Formula & Space group & Functional & Lowest optical phonon at the zone centre (negative if imaginary) [cm⁻¹] \\
\hline
RbNiSbF6 & P3 & CHGNet 0.3.0 (machine-learned potential) & 58.06 \\